First-principles data

Co₂HfIn (Fm-3m) was studied in r2SCAN, where its E_form equals -0.3 eV/atom.
Ta₂NiP (Amm2) was studied in r2SCAN, where its E_form equals -0.7 eV/atom.
Within r²SCANh, AcTaO₄ (Cmc2₁) is found to have an E_form of -3.6 eV/atom.
Within r²SCAN+U+rVV10, CsCoCl₄ (P4/mmm) is found to have an E_form of -1.2 eV/atom.